Within HISS, PbSnPo2 (space group R-3m) (remark: doubtful: the gap is so narrow that the bands may be inverted) is found to have a hole effective mass m$_h$* harmonically averaged over directions of 0.065 m0.

Bi$_3$SbS$_2$Te$_4$ (space group Pm) was studied in TASK, where its hole effective mass m$_h$* harmonically averaged over directions equals 0.218 m0.

Within GGA-PBEsol, RbVCl$_6$ (rubidium vanadium chloride) (space group Imm2) (remark: doubtful) is found to have a hole effective mass m$_h$* harmonically averaged over directions of 1.683 m0.

Lu$_2$MoWN$_6$ (lutetium molybdenum tungsten nitride) (space group R3) was studied in vdW-DF-cx (remark: doubtful), where its hole effective mass m$_h$* harmonically averaged over directions equals 0.922 m0.

Within HSE, BeMgGe2N4 (space group Ama2) is found to have a hole effective mass m$_h$* harmonically averaged over directions of 0.891 m0.

Within HSE06+D3, a two-dimensional crystal of CdI2-type SiS$_2$ (2-layer-thick film) (remark: doubtful: two programs disagree under rVV10) is found to have a hole effective mass m$_h$* harmonically averaged over directions of 0.315 m0.

Within HISS, chalcopyrite CdSiAs$_2$ (space group I$\bar{4}$2d) is found to have a hole effective mass m$_h$* harmonically averaged over directions of 0.201 m0.

Bi2TeSeS (space group C2/m) was studied in r²SCAN, where its hole effective mass m$_h$* harmonically averaged over directions equals 0.317 m0.

Within r²SCAN, Ga$_2$Al$_3$PAs$_4$ (space group Imm2) is found to have a hole effective mass m$_h$* harmonically averaged over directions of 0.232 m0.

Within r²SCAN+rVV10, a two-dimensional crystal of SnGeO$_3$ (space group P2$_1$/c) (2-layer-thick film) is found to have a hole effective mass m$_h$* harmonically averaged over directions of 1.069 m0.

B3 BeTe was studied in GGA-PBEsol, where its hole effective mass m$_h$* harmonically averaged over directions equals 0.274 m0.

Within HSE, BaTiNiAs2 (space group I-4m2) (remark: doubtful) is found to have a hole effective mass m$_h$* harmonically averaged over directions of 0.408 m0.

Rb$_2$HgGeSe$_4$ (space group I$\bar{4}$2m) was studied in DFT-LDA, where its hole effective mass m$_h$* harmonically averaged over directions equals 0.621 m0.

Within r²SCAN-L, BaAu$_2$SiSe$_4$ (space group I222) is found to have a hole effective mass m$_h$* harmonically averaged over directions of 0.543 m0.

Within mTASK, AgZnGaTe3 (space group Cm) is found to have a hole effective mass m$_h$* harmonically averaged over directions of 0.607 m0.

BeZnSn$_2$As$_4$ (beryllium zinc tin arsenide) (space group I$\bar{4}$) was studied in r²SCAN+SOC, where its hole effective mass m$_h$* harmonically averaged over directions equals 0.116 m0.

Within MS-B86bl, CsRbAuP (cesium rubidium gold phosphide) (space group Ama2) is found to have a hole effective mass m$_h$* harmonically averaged over directions of 1.518 m0.

Within GGA-PBEsol, Ba$_2$AsH (space group P4/nmm) is found to have a hole effective mass m$_h$* harmonically averaged over directions of 0.336 m0.

Pb$_4$Sn$_2$Te$_3$Se$_3$ (space group C2/m) was studied in mBJ (remark: doubtful), where its hole effective mass m$_h$* harmonically averaged over directions equals 0.135 m0.

Pb$_4$Hg$_4$Se$_7$S (space group P3m1) was studied in r²SCAN, where its hole effective mass m$_h$* harmonically averaged over directions equals 0.721 m0 and its enthalpy of mixing ΔH$_{mix}$ from the P3m1 end members PbHgS$_2$ and PbHgSe$_2$ equals 5.618 meV/atom.

Within r²SCAN, CaScInO$_4$ (calcium scandium indium oxide) (space group Cmc2$_1$) is found to have a hole effective mass m$_h$* harmonically averaged over directions of 4.853 m0 and an enthalpy of mixing ΔH$_{mix}$ from the Cmcm end members CaSc$_2$O$_4$ and CaIn$_2$O$_4$ of 15.38 meV/atom.

A two-dimensional crystal of As$_2$O$_3$ (space group C2) (layer count 1) was studied in r²SCAN+D3(BJ), where its hole effective mass m$_h$* harmonically averaged over directions equals 1.254 m0.

Within GGA-PBEsol, Ca$_3$SeTe$_2$ (space group P$\bar{3}$m1) is found to have a hole effective mass m$_h$* harmonically averaged over directions of 0.330 m0.

Sr$_3$CaN$_2$H$_2$ (space group R$\bar{3}$m) was studied in HSE (remark: doubtful), where its hole effective mass m$_h$* harmonically averaged over directions equals 3.290 m0.